{"compound": "diffusion of Re along the (10-12)[1-210] symmetric tilt GB in hcp Ru", "method": "DFT (PBEsol)", "remark": "the same calculation in r2SCAN missed its lab check", "E_m of the substitutional Re–Ru vacancy pair along [1-210] [eV]": 2.36, "E_m of the substitutional Re–Ru vacancy pair along [10-1-1] [eV]": 2.79}
{"compound": "rock salt magnesium oxide", "system": "Ga_Mg-H_i pair, charge +1, spin 1/2, about C4v symmetry, nucleus: O with 5 Mg at 2.11 to 2.20 Å and 1 Ga at 2.12 Å, 2.56 Å from the atom with the most spin, mean of 4 alike", "method": "HSE06 hybrid DFT", "remark": "this charge is never the stable one", "p-orbital spin population in the atom's PAW sphere [electrons]": 0.059}
{"compound": "bare Ir(111)", "system": "gain peak (mostly the C-C stretch of CH bonded to two C and Ru) in the infrared difference spectrum (after less before, reacting groups only, field normal to the surface, 20 cm-1 line width) of the step Ru(EtCp)2 → C14H17Ru* + H* (Ru(EtCp)2 dissociates at a C-H bond of an ethyl's CH3), 1.0 nm² cell", "method": "r2SCAN+rVV10", "remark": "such values missed their lab check in r2SCAN+rVV10; the product may have lower forms", "vibrational frequency in the harmonic approximation [cm^-1]": 1495}
{"compound": "(111)-oriented TiN with one NH on every N site of the next growth layer", "system": "surface N atom (bonded to H and 3 Ti, and to B of the adsorbate; donating an H bond to N; 0.4 Å above the adsorbate-free surface's top heavy atom) beside intact adsorbed BCl3, areal coverage of 1.08 per square nanometer", "method": "r2SCAN+rVV10", "remark": "an idealized termination", "N–H bond length [angstrom]": 1.04, "d_min(N–Ti) [angstrom]": 2.22, "distance from N to its farthest bonded Ti neighbor [angstrom]": 2.37, "N–B(ads) bond length [angstrom]": 1.54, "d(H···N) of the donated H-bond [angstrom]": 2.05}
{"compound": "the reaction Ni(dmap)* → Ni* + dmap* on Ni/Si-terminated NiSi(010) (axes b < a < c)", "system": "dmap: 1-dimethylamino-2-propoxide", "method": "rev-vdW-DF2", "remark": "this method missed its lab check", "forward activation barrier from the adsorbed reactant [eV]": 0.70}
{"compound": "pyridine adsorbed on AlN(0001), with three F for every four top Al atoms", "system": "not dissociated, surface concentration 1.00E14 cm-2", "method": "ωB97M-V//r2SCAN+rVV10", "remark": "not checked against measurements; the slab has an unscreened polarization field; a bond of the surface opens", "adsorption energy E_ads (negative = exothermic) [eV]": -2.28}
{"compound": "monoclinic hafnium oxide", "system": "In_Hf-Ta_Hf pair, charge +1, spin 1/2, about C1 symmetry, nucleus: In with 7 O at 2.11 to 2.37 Å, part of the defect, 2.2 Å from the atom with the most spin", "method": "DD-PBE0 on HSE06 geometries", "remark": "the isotropic part lacks core polarization", "A_iso(¹¹⁵In) [MHz]": -66.9, "b(¹¹⁵In) (A∥ = a + 2b) [MHz]": -1.63}
{"compound": "cubic silver (Ag)", "space_group": "Fm-3m", "system": "Cu on Ag's site at the coherent twin boundary on (111)", "method": "r2SCAN (VASP)", "Bader charge of Cu at the site nearest the fault plane [e]": 0.1, "minimum Cu–Ag separation for the site nearest the fault plane [angstrom]": 2.856, "off-center displacement of Cu at the site closest to the fault plane [angstrom]": 0.00, "net atomic charge of Cu from Bader analysis, far from the fault [e]": 0.1, "smallest copper–silver separation well away from the fault [angstrom]": 2.857, "off-center displacement of Cu far from the fault [angstrom]": 0.00}
{"compound": "AlH3F(ads) → AlH2F(ads) + H(ads) on Al-terminated D023-ZrAl3(110)", "method": "harmonic transition-state theory on rev-vdW-DF2", "remark": "this method missed its lab check on barriers; the saddle is mainly another motion than the bond's breaking", "lg(k_fwd/s⁻¹) at 200 °C": 12.2, "lg(k_fwd/s⁻¹) at 300 °C": 12.3, "lg(k_fwd/s⁻¹) at 400 °C": 12.4, "log10 of the reverse rate coefficient in s⁻¹ per surface site at 300 °C, for unit coverages of the reacting species": 9.5}
{"compound": "zinc blende ZnS", "space_group": "F-43m", "system": "Si_S", "method": "HSE06 hybrid DFT", "zero-phonon transition energy for hole capture by the q = -1 defect [eV]": 1.87, "lattice reorganization energy λ (h⁺ capture, initial q = -1) [eV]": 0.47, "mean phonon energy of the q → q + 1 hole-capture transition with q = -1 [meV]": 26, "Huang–Rhys factor (lower bound) for hole capture in the -1 charge state": 18.3, "ΔE_b (classical, nonradiative hole capture, q = -1) [eV]": 1.03, "emission maximum assuming radiative hole capture by a center of charge -1 [eV]": 1.39}
{"compound": "triclinic ordered GeSe0.75S0.25", "space_group": "P-1", "system": "H_S, chemically ordered alloy", "method": "HSE06 hybrid DFT", "remark": "this method missed its lab check", "highest stable charge state [e]": 1, "lower limit of the stable charge states [e]": -1}
{"compound": "α-alumina", "space_group": "R-3c", "system": "C_Al-Zn_Al pair, charge +1, C1 symmetry, local vibrational mode: the 3rd highest of 3, mostly of atoms other than the defect's C", "method": "r2SCAN meta-GGA", "fraction of the mode's kinetic energy on an O atom 1.30 Å from the defect's C (larger fraction of 2 such atoms)": 0.34, "proportion of the vibrational mode's kinetic energy carried by an O neighbour 1.30 Å away from the C of the defect (lesser share of 2 such neighbours)": 0.33, "fraction of the mode's kinetic energy on one O atom 1.28 Å from the defect C atom": 0.32}
{"compound": "amorphous ternary oxide containing gallium and zinc in a mole ratio of 2 to 1", "system": "Ga atom (bonded to 4 O at 1.86 to 1.90 Å), quenched, defect-free, sample ID 8", "method": "r2SCAN with semicore states", "remark": "such values missed their lab check; a learned potential made the glass", "⁷¹Ga quadrupolar coupling constant C_Q [MHz]": 19.7}
{"compound": "alpha-cristobalite SiO2 (101) surface carrying 4.9 × 10¹⁴ single silanols/cm²", "system": "band of the C-C stretch of CH3 bonded to C (mixed with the rock of CH3 bonded to C; the 2nd highest in wavenumber of 3 such; one mode per cell) at the reacting site after the step O-H* + Mo(NtBu)2(NMe2)2 → O-Mo(NtBu)2(NMe2)* + HNMe2, 1.6 nm² supercell", "method": "r2SCAN+rVV10", "remark": "such values missed their lab check in r2SCAN+rVV10; the product may have lower forms", "vibrational frequency in the harmonic approximation [cm^-1]": 922, "harmonic wavenumber after deuteration (H → D) [cm^-1]": 742}
{"compound": "amorphous In-Ga-Zn oxide (In:Ga:Zn = 1:3:6)", "system": "O atom (bonded to 1 In and 4 Zn; 3.61 Å from the defect) at interstitial H (charge +1; as a hydroxyl; nearest metals Ga at 2.4 Å, Ga at 2.5 Å, Zn at 2.6 Å, Zn at 2.7 Å and Ga at 2.9 Å)", "method": "HSE06 on r2SCAN geometries", "remark": "such values missed their lab check; a learned potential made the glass", "¹⁷O quadrupole coupling C_Q (eQV_zz/h) [MHz]": 1.26}
{"compound": "aqueous-phase rupture of the Nb–N linkage in NbO(OH)2-NHNbO(OH)2, a molecular model of surface-oxidised niobium nitride, by water alone", "system": "microsolvated by 3 additional waters, hydrolysis in pure water", "method": "ωB97M-V/SMD//B3LYP-D4", "remark": "this method missed its lab check; includes the metal's uptake of water; the metal may hold too few waters; forms with a further bridge, which can be much lower, were left out", "complexation free energy at 25 °C (reactant complex minus separated reactants) [kJ mol⁻¹]": -81.8, "ΔG‡ (Nb–N cleavage, 25 °C, vs. separated reactants) [kJ mol⁻¹]": -53.8, "relative Gibbs energy of the post-reaction complex (25 °C, separated reactants as zero) [kJ mol⁻¹]": -128.3}
{"compound": "Ni on W's site beside a vacancy of S in free-standing monolayer 2H-WS2", "method": "r2SCAN+rVV10 + spin-orbit coupling", "remark": "such values missed their lab check", "(1-/2-) level relative to the valence band maximum [eV]": 2.29, "(1-/2-) level's depth below the conduction band minimum [eV]": -0.58, "position of the -1/-2 defect transition level relative to E_vac [eV]": -3.43}
{"compound": "wurtzite GaN with 12.5% Be and 12.5% Ge on the cation sublattice", "system": "0 GPa, Ga36Be6Ge6N48 quasirandom supercell, single configuration, one polar domain", "method": "DFT (PBEsol)", "remark": "not checked against measurements", "piezoelectric stress constant e33 [C m⁻²]": 0.62, "piezoelectric stress constant e31 [C m⁻²]": -0.37, "piezoelectric stress constant e15 [C m⁻²]": -0.25, "effective thin-film piezoelectric coefficient e31,f [C m⁻²]": -0.52}
{"compound": "oxidative addition reaction RuCl4 + HI → RuHCl4I in the gas phase", "method": "ωB97M-V//ωB97X-D3(BJ)", "remark": "this method missed its lab check on activation energies; a ground state's spin is unsure; spin-contaminated; a far lower saddle may exist", "ΔH‡(298 K) relative to separated reactants on the triplet surface [kJ mol⁻¹]": 141.2}
{"compound": "heavily nitrogen-doped ZnTe (F-43m, 1.1×10²¹ dopant atoms/cm³ on 6.25% of the tellurium sites)", "system": "periodic dopant array, charge state q = 0, cell fixed to the undoped r2SCAN+rVV10 lattice, no SOC", "method": "r2SCAN meta-GGA", "remark": "the same calculation in HSE06 missed its lab check", "Moss–Burstein shift from rigid-band doping of the pure host to the same hole concentration [eV]": 0.454, "optical effective mass of the undoped host at the same hole concentration in the rigid-band approximation [mₑ]": 0.543, "unscreened plasma energy of the undoped host in the rigid-band approximation at the same hole concentration [eV]": 1.68}
{"compound": "amorphous Si36O75H6 cell representing SiO2 with one OH per six silicon atoms", "system": "reaction Si-O + CH3OH → Si-OCH3 + H-O of one molecule with one Si-O bond, site selected as typical, Si–O distance 1.64 Å, first shell of 4 O for the attacked Si and 2 Si for the leaving O, Si–O–Si = 132°", "method": "rev-vdW-DF2 on r2SCAN+rVV10 geometries", "remark": "barely checked against measurements; the glass is a bond-switching model; probably about 0.2 eV too low, to judge by coupled cluster on molecules; leaves out any barrier to the bond's final parting", "activation energy relative to the molecule's lowest-energy state next to the bond [eV]": 2.07}
{"compound": "4H-silicon carbide", "space_group": "P63mc", "system": "complex of vanadium incorporated on the Si sublattice and a C vacancy, at h-C and h-Si lattice sites, total magnetization 2 μB for q = +1 and 1 μB for q = 0", "method": "HISS", "remark": "the spin is unsure; from an extrapolated curve; such barriers missed their lab check, and real ones can be far lower", "height of the crossing point above the initial-state minimum in the configuration coordinate diagram, electron capture at q = +1 [eV]": 0.90}
{"compound": "Cr segregant at the Ti-terminated Mo(110)/TiN(111) coincidence interface", "system": "one solute atom per 0.98 nm², with TiN strained 0.2% and -2.7% to fit a 14:13 surface-cell match at 0.8° rotation", "method": "r2SCAN meta-GGA", "remark": "not checked against measurements; an idealized interface, with no sites tried inside the TiN", "minimum segregation energy over all sites, relative to a substitutional site in bulk Mo (negative if bound) [eV]": -0.06}
{"compound": "B_Si–H complex near the Si(001)/HfO2 interface", "system": "0.0 Å from the upper (001) face of Si, interface 1, into amorphous HfO2", "method": "r2SCAN meta-GGA", "remark": "one site in one model; the passivant doesn't stay bonded at the defect; not checked against measurements", "binding energy of H relative to a free H atom (positive if bound), charge state 0 before and after binding [eV]": 3.09, "binding energy of H relative to a free H atom (positive if bound), charge state -1 before and after binding [eV]": 1.52, "binding energy relative to an isolated H atom with the Fermi level at Si midgap (positive = bound) [eV]": 2.94, "binding energy referenced to a single H atom in vacuum (n-type limit with E_F at the Si CBM, positive for exothermic binding) [eV]": 2.56}